Computed values

| Crystal | Case | Theory | Remark | Minimum bond distance r_min(Si–O) [Å] | Length of the longest silicon–oxygen bond [Å] | Si(surface)-F(adsorbate) bond distance [Å] |
|---|---|---|---|---|---|---|
| dried a-SiO2 slab with a free OH coverage of 1.4 nm⁻² and strained Si exposed at the surface | surface Si atom (bonded to 4 O, and to F of the adsorbate; 1.5 Å below the adsorbate-free surface's top heavy atom) beside intact adsorbed HfF4, surface coverage 0.69 nm⁻² | r2SCAN+rVV10 | one small patch, and a learned potential made the glass; the surface is metastable, as it has a lower form; partly dissociated, with a bond stretched by over 18%; at best metastable, as a reacted form is lower | 1.67 | 1.86 | 1.67 |